Ag₄WO₅ [I4/m] (+2% biaxial strain parallel to (001)) was studied in PBEsol, where its energy relative to the unstrained cell equals 3.328 meV/atom and its mean in-plane stress, positive in tension equals 2.182 GPa.